Computed values

| Compound | Space group | Case | Method | Remark | Result | measured |
|---|---|---|---|---|---|---|
| Hf-Ru-Sn compound Hf5Ru6Sn | Immm | (0 0 1) slab, 13.6 Å thin film | optB88-vdW | - | density of states N(E) averaged over approximately EF ± 0.2 eV 0.546 states/eV per atom | - |
| Ti3N | P6322 | neutral Ti interstitial, 24-atom cell, N-rich | PBEsol | - | formation energy 4.85 eV | - |
| Cd2ZnSeTe2(1 0 0) | I-4m2 | 4.4 Å thin film | optB88-vdW | - | electron affinity 3.71 eV | - |
| La3Pt2In3 | P-62m | - | r2SCAN | - | density of states N(E) averaged over approximately EF ± 0.2 eV 0.662 states/eV per atom | - |
| V6RhSi (vanadium rhodium silicide) | Pm-3 | Sn-for-Si substitution (Sn(Si)), sublattice concentration 1/4 | rev-vdW-DF2 | doubtful: it includes the strain energy of another functional's geometry | substitution energy 2.07 eV | - |
| MgPt5Zn4 | P4/mmm | - | SevenNet-0 (machine-learned potential) | - | softest optical mode frequency at q = 0 (negative if unstable) 34.61 cm^-1 | - |
| Ca-Cu-Cd compound CaCu9Cd2 | P4/mbm | (1 0 0) slab, 12.4 Å thin film | r2SCAN | - | density of states N(E) averaged over approximately EF ± 0.2 eV 0.298 states/eV per atom | - |
| In3P2As | Pmn21 | (100) surface, 4.2 Å film | PBEsol | - | electron affinity 3.66 eV | - |
| LaNiRuGe2 (lanthanum nickel ruthenium germanide) | I-4m2 | - | r2SCAN | - | ΔEf -0.68 eV/atom | - |
| alpha-cristobalite GeO2 | P41212 | neutral O vacancy, 24-atom cell | LDA | - | computed widest band gap in the vicinity of the Fermi level 3.675 eV; computed gap between the highest occupied and lowest unoccupied levels 3.675 eV | undoped GeO2 (rutile, P42/mnm): band gap 4.68 eV |
| Sn2HfSiO6 | R3 | free-standing 2D crystal, 1 ML | rMS-RPBEl | - | ionization potential (IP) 5.56 eV | - |
| RbCo3O6 | - | (010) film, about 13 Å thick (on the ordered crystal's own axes), with Rh for the outermost Co | N12 | - | max. atomic spin moment ms 0.522 Bohr magnetons | - |
| Sc2WBiO8 (scandium tungsten bismuth oxide) | Cmmm | neutral missing Sc atom (V(Sc)), 24 atoms/cell | HSE06 | - | density of states N(E) averaged over approximately EF ± 0.4 eV 0.316 states/eV per atom | - |
| Nb2WCN2(11-20) | P-6m2 | 4.4 Å thin film | r2SCAN | - | density of states N(E) averaged over approximately EF ± 0.2 eV 0.666 states/eV per atom | - |
| InGaAsSb | Pmm2 | neutral missing As atom (V(As)) (site 1 of 3), 24-atom supercell, elemental reference states | PBEsol | - | formation energy 2.07 eV | - |
| RbErO2 | R-3m | (11-20) surface, 3.4 Å film | PBEsol | - | max. atomic spin moment ms 2.817 Bohr magnetons | - |
| SrFe2NAs(1 0 0) | Cmcm | 7.7 Å thin film | HSE12s | - | max. atomic spin moment ms 3.107 Bohr magnetons | - |
| Ni-In compound Ni2In3 | P-3m1 | Ta-for-In substitution (Ta(In)) (6-fold site), sublattice concentration 1/18 | HSE06 | - | density of states N(E) averaged over approximately EF ± 0.4 eV 0.294 states/eV per atom | - |
| La-Rh-In compound LaRhIn2 | Cmcm | - | r2SCAN | - | density of states N(E) averaged over approximately EF ± 0.4 eV 0.438 states/eV per atom | - |
| In3Ga2PSb4(11-20) | R3m | 8.8 Å thin film | r2SCAN | - | electron affinity 3.90 eV | - |
| Ba2CdSb2 | Ibam | - | PET-OMat-S (machine-learned potential) | - | G_Hill 14.07 GPa; VRH-averaged elastic modulus E 36.57 GPa; polycrystalline Poisson's ratio ν (Hill average) 0.299 | - |
| χ-WCo3 | - | Au-for-Co substitution (Au(Co)), sublattice concentration 1/18 | PBEsol+DMFT | - | max. long-lived d moment (PM state) 0.267 Bohr magnetons; maximum instantaneous local moment of a d shell 1.474 Bohr magnetons | - |
| Ba-Au compound Ba3Au | R-3m | (11-20) slab, 11.5 Å thin film | r2SCAN | - | E_vac − EF 2.38 eV | - |
| CsKS (cesium potassium sulfide) | P4/nmm | (1 0 0) slab, 12.6 Å thin film | HSEsol | - | computed electronic band gap 2.44 eV | - |